Computed values

N12 predicts that CoNiP (P4/nmm) has a softest optical mode frequency at q = 0 (negative if unstable) of 127.5 cm⁻¹. LDA predicts that the yttrium copper manganese germanide YCuMnGe₂ (I4̄m2) has a softest optical mode frequency at q = 0 (negative if unstable) of 108.0 cm⁻¹. r²SCAN+D3(BJ) gives Se₂Te (C2) (remark: doubtful: it relaxed to a cell whose proportions differ from the given one's by over 8%) a softest optical mode frequency at q = 0 (negative if unstable) of 103.1 cm⁻¹. rVV10 predicts that Nb₂CP₂ (C2/m) has a softest optical mode frequency at q = 0 (negative if unstable) of 129.2 cm⁻¹.